compound, space group, system, functional, surface energy [J/m^2]
BaLaGaO4, P212121, (010) surface, DFT (r2SCAN), 1.08